compound & space group & case & method & remark & reorganisation energy λ for q = 0, starting at the q = +1 equilibrium geometry [eV] & dimensionless Huang–Rhys coupling constant S for the defect relaxing in charge state 0 from its charge +1 geometry \\
\hline
4H-carborundum & P6$_3$mc, hexagonal & pair made of substitutional Sc on the Si site and substitutional O on the C site, on the hexagonal site of C and the quasi-cubic site of Si, net spin 0 μB at charge +1 and 1 μB at charge 0 & DD-r2SCAN & from an extrapolated curve; such values missed their lab check & 1.07 & 25 \\